Compound  Space group  System  Method  Remark  E_form [eV]
orthorhombic SrPtO3  Cmcm, orthorhombic  V_Pt^{×}, supercell size: 30 atoms, reference: pure elements  LAK  doubtful: it includes the strain energy of another functional's geometry  4.82
rhombohedral Cd3HgZn3S7  R3m, rhombohedral  F_i^{×}, supercell size: 42 atoms, reference: pure elements  r2SCAN+D3(BJ)-ATM  doubtful: it includes the strain energy of another functional's geometry  -1.89
Ga7P2As2Sb3  Cm  neutral Ga-on-Sb antisite (site 2 of 3), 28-atom cell, from the pure elements  r2SCAN meta-GGA  doubtful  1.18
tetragonal Ba2F2BrI  P4mm, tetragonal  V_Br^{×}, supercell size: 24 atoms, reference: pure elements  r2SCAN+D3(BJ)-ATM  -  4.72
orthorhombic Co13Ni3  Amm2, orthorhombic  V_Ni^{×} (next to 9 Co and 3 Ni), Ni-rich environment, 32 atoms per supercell  vdW-DF2  doubtful: it includes the strain energy of another functional's geometry  0.83
orthorhombic Nb5Si2P  Fmmm, orthorhombic  P_Si^{×}, supercell size: 32 atoms, reference: pure elements  r2SCAN meta-GGA  -  -0.42
cubic thorium disulfide (ThS2)  Fm-3m, cubic  Th_i^{×}, S-rich environment, 48 atoms per supercell  r2SCAN meta-GGA  -  6.82
rhombohedral Nb2Mn3Ge  R-3m, rhombohedral  Ge_Nb^{×}, supercell size: 24 atoms, reference: pure elements  r2SCAN meta-GGA  -  0.64
ScHfAl4  F-43m  neutral Sc-on-Al antisite, 48-atom cell, from the pure elements  BEEF-vdW  doubtful: it includes the strain energy of another functional's geometry  1.54
monoclinic SnGe3Si2N8  C2/m, monoclinic  Si_Ge^{×} (6-fold site), supercell size: 28 atoms, reference: pure elements  MACE-MPA-0 (machine-learned potential)  -  -2.38
cubic FeAl2  Fd-3m, cubic  Al_Fe^{×}, Al-rich environment, 24 atoms per supercell  MACE-MPA-0 (machine-learned potential)  -  -0.07
LaAu2Ge2  I4/mmm  neutral La vacancy, 25-atom cell, from the pure elements  HSE06 hybrid DFT  doubtful: it includes the strain energy of another functional's geometry  4.57
hexagonal BaSr2Ag6  P6/mmm, hexagonal  V_Sr^{×}, supercell size: 27 atoms, reference: pure elements  GGA-PBEsol  -  2.92
tetragonal Ti2MoRh9  P4/mmm, tetragonal  V_Rh^{×} (site 3 of 4), supercell size: 48 atoms, reference: pure elements  PET-OMat-S (machine-learned potential)  -  2.47
La8Sb5Te  I-4  neutral Sb vacancy (site 2 of 2), 28-atom cell, from the pure elements  PET-OMAD-S (machine-learned potential)  -  2.80
MnVP2O8F2  P-1  neutral O vacancy (site 2 of 4), 28-atom cell, from the pure elements  GGA-PBEsol  -  3.13
LaRh2NiGa4  R-3m  neutral La vacancy, 32-atom cell, from the pure elements  r2SCAN meta-GGA  doubtful  3.76
tetragonal La2PdCu3As4  P-4m2, tetragonal  Cu_La^{×}, supercell size: 30 atoms, reference: pure elements  SevenNet-0 (machine-learned potential)  -  4.23
tetragonal ScTiPd2  P4/mmm, tetragonal  Ti_Sc^{×}, supercell size: 32 atoms, reference: pure elements  PET-MAD-S 1.6 (machine-learned potential)  -  1.05
monoclinic Na4FeO3  Cc, monoclinic  V_O^{×} (site 1 of 3), supercell size: 32 atoms, reference: pure elements  r2SCAN meta-GGA  -  4.94
orthorhombic ScRh4Ga3  Pmmm, orthorhombic  V_Rh^{×} (next to 6 Ga, 6 Rh and 2 Sc), supercell size: 32 atoms, reference: pure elements  PET-MAD-S 1.6 (machine-learned potential)  -  1.60
TiVC  I-4m2  neutral C vacancy (next to 4 Ti and 2 V), 30-atom cell, from the pure elements  MS1  doubtful: it includes the strain energy of another functional's geometry  2.11
Cd3ZnSn2O8  Pm  neutral Sn vacancy (site 1 of 2), 28-atom cell, from the pure elements  r2SCAN+D3(BJ)  -  11.35
hexagonal LaNi3Cu2  P6/mmm, hexagonal  V_Cu^{×}, supercell size: 36 atoms, reference: pure elements  GGA-PBEsol  -  0.91
La2Pt3GaSi4  P-4m2  neutral Si vacancy (site 1 of 3), 30-atom cell, from the pure elements  HSE06 hybrid DFT  doubtful: it includes the strain energy of another functional's geometry  2.13
rhombohedral In2Al5P5As2  R3m, rhombohedral  P_i^{×}, supercell size: 42 atoms, reference: pure elements  optB88-vdW  doubtful: it includes the strain energy of another functional's geometry  3.04
Ga4AlAs2Sb3  Cm  neutral Ga vacancy (next to 1 As and 3 Sb), 30-atom cell, from the pure elements  r2SCAN meta-GGA  -  2.70
trigonal Hf3ZrS7Se  P3m1, trigonal  V_S^{×} (site 4 of 7), supercell size: 36 atoms, reference: pure elements  rVV10  -  4.09
cubic ordered Ba0.5Sr0.5Mg2  F-43m, cubic  Ba_i^{×}, supercell size: 24 atoms, reference: pure elements  rMS-RPBEl  doubtful: it includes the strain energy of another functional's geometry  2.67
tetragonal ZrNi5Al4  P4/mmm, tetragonal  V_Zr^{×}, supercell size: 40 atoms, reference: pure elements  TM  doubtful: it includes the strain energy of another functional's geometry  2.81
hexagonal Ta2IrAl3  P6_3/mmc, hexagonal  Ir_Ta^{×}, supercell size: 36 atoms, reference: pure elements  PET-OMAD-S (machine-learned potential)  -  0.20
monoclinic SnPtO4  P2/m, monoclinic  Sn_Pt^{×}, supercell size: 24 atoms, reference: pure elements  SOGGA  doubtful: it includes the strain energy of another functional's geometry  -3.67